CaPt2B2C [I4/mmm], neutral B vacancy, 30-atom cell, from the pure elements
functional: revTPSS
remark: doubtful: it includes the strain energy of another functional's geometry
formation energy E$_{f}$: 3.0 eV

Ca$_{5}$Si$_{2}$Bi [Fmmm], V$_\text{Bi}$ (q = 0), 32-atom cell, from the pure elements
functional: DFT (PBEsol)
formation energy E$_{f}$: 3.2 eV

Na$_{3}$Sr$_{2}$CaSb$_{2}$Bi [Amm2], V$_\text{Bi}$ (q = 0), 36-atom cell, from the pure elements
functional: r2SCAN meta-GGA
formation energy E$_{f}$: 3.4 eV

Ag2RhBr6 [P-31m], neutral O interstitial, 27-atom cell, from the pure elements
functional: r2SCAN+rVV10
remark: doubtful: it includes the strain energy of another functional's geometry
formation energy E$_{f}$: 0.7 eV